[HSE06] α-Al2O3 (R-3c), pair made of a Ga-for-Al substitution and a Zn-for-Al substitution, charge 0, spin 1/2, about C1 symmetry, nucleus: Al with 6 O at 1.83 to 1.98 Å, 1.88 Å from the atom with the most spin (remark: HSE06, which gave the structure, may spread the hole too far; the isotropic part lacks core polarization): principal ²⁷Al hyperfine value (smallest in size) = -19.6 MHz, principal ²⁷Al hyperfine value (middle in size) = -22.7 MHz, principal ²⁷Al hyperfine value (largest in size) = -23.4 MHz
[HSE06] w-AlN, pair made of a Si-for-Al substitution and a Zr-for-Al substitution, charge +1, spin 1/2, about C1 symmetry, nucleus: Al with 4 N at 1.87 to 1.92 Å, 2.99 Å from the atom with the most spin (remark: the isotropic part lacks core polarization): principal ²⁷Al hyperfine value (smallest in size) = 23.7 MHz, principal ²⁷Al hyperfine value (middle in size) = 24.6 MHz, principal ²⁷Al hyperfine value (largest in size) = 24.9 MHz